First-principles data

Sn diffusion via vacancies in cubic ZrC (No. 225) (substitutional on the C site, paired with a C vacancy, chemical potentials limited by the elemental phases or spontaneous vacancy formation, competing compounds neglected) was studied in DFT-r2SCAN (remark: this method missed its lab check; diffusion in real samples may be far faster), where its Zr-rich activation energy for diffusion via equilibrium vacancies equals 3.00 eV and its C-rich activation energy for diffusion via equilibrium vacancies equals 4.15 eV.
Within DFT-r2SCAN, Y diffusion via vacancies in hexagonal VN (No. 187) (substitutional on the V site, paired with a V vacancy, chemical potentials limited by the elemental phases or spontaneous vacancy formation, competing compounds neglected) (remark: this method missed its lab check; a structure wasn't relaxed in its final electronic state; diffusion in real samples may be far faster) is found to have a V-rich activation energy for diffusion via equilibrium vacancies of 6.14 eV and a N-rich activation energy for diffusion via equilibrium vacancies of 3.43 eV.
Mg diffusion via vacancies in trigonal Nb2N (No. 162) (substitutional on the Nb site, paired with a Nb vacancy, chemical potentials limited by the elemental phases or spontaneous vacancy formation, competing compounds neglected) was studied in RPBE on r²SCAN geometries (remark: the same calculation in r2SCAN missed its lab check; diffusion in real samples may be far faster), where its Nb-rich activation energy for diffusion via equilibrium vacancies equals 5.70 eV and its N-rich activation energy for diffusion via equilibrium vacancies equals 4.48 eV.
Within DFT-r2SCAN, Rh diffusion via vacancies in tetragonal MoSi2 (No. 139) (substitutional on the Mo site, paired with a Mo vacancy, chemical potentials limited by the elemental phases or spontaneous vacancy formation, competing compounds neglected) (remark: this method missed its lab check; may not be converged with the cell's size; an upper bound; diffusion in real samples may be far faster) is found to have a Mo-rich activation energy for diffusion via equilibrium vacancies of 9.89 eV and a Si-rich activation energy for diffusion via equilibrium vacancies of 8.47 eV.
Vanadium diffusion via vacancies in hexagonal ZrB2 (No. 191) (substitutional on the Zr site, paired with a Zr vacancy, chemical potentials limited by the elemental phases or spontaneous vacancy formation, competing compounds neglected) was studied in RPBE on r²SCAN geometries (remark: the same calculation in r2SCAN missed its lab check; may not be converged with the cell's size; diffusion in real samples may be far faster), where its Zr-rich activation energy for diffusion via equilibrium vacancies equals 10.09 eV and its B-rich activation energy for diffusion via equilibrium vacancies equals 7.10 eV.
Pt diffusion via vacancies in hexagonal WC (No. 187) (substitutional on the W site, paired with a W vacancy, chemical potentials limited by the elemental phases or spontaneous vacancy formation, competing compounds neglected) was studied in RPBE on r²SCAN geometries (remark: the same calculation in r2SCAN missed its lab check; diffusion in real samples may be far faster), where its W-rich activation energy for diffusion via equilibrium vacancies equals 9.12 eV and its C-rich activation energy for diffusion via equilibrium vacancies equals 8.72 eV.
Co migration by the vacancy mechanism in Ni2Si (Pnma) (on Ni's site, paired with a vacancy of Ni, axes b < a < c, rich limits set by the pure elements or spontaneous vacancies, ignoring other compounds) was studied in PBEsol on r²SCAN geometries (remark: the same calculation in r2SCAN missed its lab check; diffusion in real samples may be far faster), where its Ni-rich activation energy for diffusion via equilibrium vacancies equals 2.63 eV and its Si-rich activation energy for diffusion via equilibrium vacancies equals 1.69 eV.
Within PBEsol on r²SCAN geometries, Ni diffusion via vacancies in hexagonal NbSi2 (No. 180) (substitutional on the Nb site, paired with a Nb vacancy, chemical potentials limited by the elemental phases or spontaneous vacancy formation, competing compounds neglected) (remark: the same calculation in r2SCAN missed its lab check; an upper bound; diffusion in real samples may be far faster) is found to have a Nb-rich activation energy for diffusion via equilibrium vacancies of 8.29 eV and a Si-rich activation energy for diffusion via equilibrium vacancies of 6.31 eV.
Within optB86b-vdW on r²SCAN geometries, Sc diffusion via vacancies in orthorhombic Mo2C (No. 60) (on the Mo site, paired with a V_Mo, axes a < c < b, rich limits from the pure elements or spontaneous vacancy formation, competing phases ignored) (remark: the same calculation in r2SCAN missed its lab check; diffusion in real samples may be far faster) is found to have a Mo-rich activation energy for diffusion via equilibrium vacancies of 5.36 eV and a C-rich activation energy for diffusion via equilibrium vacancies of 5.08 eV.
Na diffusion via vacancies in hexagonal TaN (No. 189) (substitutional on the Ta site, paired with a Ta vacancy, chemical potentials limited by the elemental phases or spontaneous vacancy formation, competing compounds neglected) was studied in optB86b-vdW on r²SCAN geometries (remark: the same calculation in r2SCAN missed its lab check; may not be converged with the cell's size; diffusion in real samples may be far faster), where its Ta-rich activation energy for diffusion via equilibrium vacancies equals 7.30 eV and its N-rich activation energy for diffusion via equilibrium vacancies equals 4.62 eV.
Within PBEsol on r²SCAN geometries, La diffusion via vacancies in hexagonal Ti2AlN (No. 194) (Al-site substitutional–vacancy pair, vacancy also on the Al site) (remark: the same calculation in r2SCAN missed its lab check; diffusion in real samples may be far faster) is found to have an E_a for diffusion, equilibrium c_v, vs. bulk Al of 3.28 eV.
Y diffusion via vacancies in hexagonal MoC (No. 187) (substitutional on the Mo site, paired with a Mo vacancy, chemical potentials limited by the elemental phases or spontaneous vacancy formation, competing compounds neglected) was studied in PBEsol on r²SCAN geometries (remark: the same calculation in r2SCAN missed its lab check; diffusion in real samples may be far faster), where its Mo-rich activation energy for diffusion via equilibrium vacancies equals 8.71 eV and its C-rich activation energy for diffusion via equilibrium vacancies equals 8.26 eV.
Within PBEsol on r²SCAN geometries, Au diffusion via vacancies in cubic HfC (No. 225) (substitutional on the Hf site, paired with a Hf vacancy, chemical potentials limited by the elemental phases or spontaneous vacancy formation, competing compounds neglected) (remark: the same calculation in r2SCAN missed its lab check; an upper bound; a lower path may be missing; diffusion in real samples may be far faster) is found to have a Hf-rich activation energy for diffusion via equilibrium vacancies of 9.82 eV and a C-rich activation energy for diffusion via equilibrium vacancies of 8.60 eV.
Re diffusion via vacancies in cubic RhAl (No. 221) (substitutional on the Al site, paired with an Al vacancy, chemical potentials limited by the elemental phases or spontaneous vacancy formation, competing compounds neglected) was studied in PBEsol on r²SCAN geometries (remark: the same calculation in r2SCAN missed its lab check; diffusion in real samples may be far faster), where its Rh-rich activation energy for diffusion via equilibrium vacancies equals 3.39 eV and its Al-rich activation energy for diffusion via equilibrium vacancies equals 5.33 eV.
Within RPBE on r²SCAN geometries, Au diffusion via vacancies in tetragonal IrO2 (No. 136) (substitutional on the Ir site, paired with an Ir vacancy, chemical potentials limited by the elemental phases or spontaneous vacancy formation, competing compounds neglected) (remark: the same calculation in r2SCAN missed its lab check; a structure wasn't relaxed in its final electronic state; diffusion in real samples may be far faster) is found to have an Ir-rich activation energy for diffusion via equilibrium vacancies of 5.98 eV and an O-rich activation energy for diffusion via equilibrium vacancies of 4.15 eV.
La migration by the vacancy mechanism in NbC (Fm-3m) (on Nb's site, paired with a vacancy of Nb, rich limits set by the pure elements or spontaneous vacancies, ignoring other compounds) was studied in DFT-r2SCAN (remark: this method missed its lab check; may not be converged with the cell's size; an upper bound; diffusion in real samples may be far faster), where its Nb-rich activation energy for diffusion via equilibrium vacancies equals 6.89 eV and its C-rich activation energy for diffusion via equilibrium vacancies equals 6.82 eV.
Within RPBE on r²SCAN geometries, Be diffusion via vacancies in trigonal W2C (No. 162) (substitutional on the W site, paired with a W vacancy, chemical potentials limited by the elemental phases or spontaneous vacancy formation, competing compounds neglected) (remark: the same calculation in r2SCAN missed its lab check; diffusion in real samples may be far faster) is found to have a W-rich activation energy for diffusion via equilibrium vacancies of 3.69 eV and a C-rich activation energy for diffusion via equilibrium vacancies of 3.64 eV.
Within DFT-r2SCAN, Ge migration by the vacancy mechanism in Re (P63/mmc) (on Re's site, paired with a vacancy of Re) (remark: this method missed its lab check on differences between solutes) is found to have an E_a for diffusion, equilibrium c_v of 4.63 eV and an activation energy for diffusion with a frozen-in vacancy concentration of 1.38 eV.
Ag diffusion via vacancies in tetragonal Nb4N3 (No. 139) (substitutional on the Nb site, paired with a Nb vacancy, chemical potentials limited by the elemental phases or spontaneous vacancy formation, competing compounds neglected) was studied in PBEsol on r²SCAN geometries (remark: the same calculation in r2SCAN missed its lab check; diffusion in real samples may be far faster), where its Nb-rich activation energy for diffusion via equilibrium vacancies equals 5.38 eV and its N-rich activation energy for diffusion via equilibrium vacancies equals 3.35 eV.